LAK on r2SCAN geometries predicts that an O atom (bonded to 3 In and 1 Ga; 3.74 Å from the defect) at interstitial H (charge -1; as a hydroxyl; nearest metals Ga at 2.4 Å, Ga at 2.5 Å, Zn at 2.8 Å, Ga at 2.9 Å and Ga at 3.1 Å) in glassy InGaZnO$_{4}$ (remark: such values missed their lab check; a learned potential made the glass; metals trap two of the electrons, and in HSE06 such forms are almost never as stable as charge +1; the sign means little, as η is near 1) has a NQCC C_Q for ¹⁷O of -1.67 MHz.